{"formula": "ScZn2", "sg": "Fd-3m, #227", "xc": "PBEsol", "EPC constant λ": 0.486, "electronic mean free path ℓ at 300 K [nm]": 3.409}
{"formula": "Al6NbTi", "sg": "C2/m, #12", "xc": "r²SCAN", "EPC constant λ": 0.161, "electronic mean free path ℓ at 300 K [nm]": 13.88}
{"formula": "CN2TaW2", "sg": "Cm, #8", "xc": "r²SCAN", "EPC constant λ": 0.506, "electronic mean free path ℓ at 300 K [nm]": 6.582}
{"formula": "Al3Cu", "sg": "P21/m, #11", "xc": "PBEsol", "EPC constant λ": 0.374, "electronic mean free path ℓ at 300 K [nm]": 14.61}
{"formula": "Cu2MgY", "sg": "Fm-3m, #225", "xc": "r²SCAN", "remark": "doubtful: two programs disagree under PBEsol", "EPC constant λ": 0.721}
{"formula": "rutile iridium oxide", "case": "[110] axis strained uniaxially by +2%", "xc": "PBEsol", "EPC constant λ": 0.159, "electronic mean free path ℓ at 300 K [nm]": 15.38}
{"formula": "BaCu2Si", "sg": "Pmmn, #59", "case": "with the lattice vectors of BaNi2Si", "xc": "PBEsol", "EPC constant λ": 0.453, "electronic mean free path ℓ at 300 K [nm]": 6.207}
{"formula": "Mo2N4TaW", "sg": "Pmm2, #25", "xc": "r²SCAN", "EPC constant λ": 1.095, "electronic mean free path ℓ at 300 K [nm]": 2.716}
{"formula": "Cu4RhSc", "sg": "F-43m, #216", "case": "with the lattice vectors of TiRhCu4", "xc": "PBEsol", "EPC constant λ": 0.259, "electronic mean free path ℓ at 300 K [nm]": 6.657}
{"formula": "CuInMgY", "sg": "F-43m, #216", "case": "with the lattice vectors of MgYAgCu", "xc": "r²SCAN", "EPC constant λ": 0.367, "electronic mean free path ℓ at 300 K [nm]": 9.306}
{"formula": "Ta2Al3", "sg": "C2/m", "case": "on the lattice of V2Al3", "xc": "r²SCAN", "EPC constant λ": 0.386, "electronic mean free path ℓ at 300 K [nm]": 8.273}
{"formula": "SrAlSi", "sg": "Cmcm", "xc": "r²SCAN", "EPC constant λ": 0.498, "electronic mean free path ℓ at 300 K [nm]": 5.586}